First-principles data

Q: What does r2SCAN give for Al2As3Ga2P [Pmm2]?
A: The hole mass (harmonic mean over directions) is 0.225 m_e.

Q: What does HSE06 give for Lu2NbO8Ta [C2] ((1,1) superlattice)?
A: The hole mass (harmonic mean over directions) is 1.693 m_e.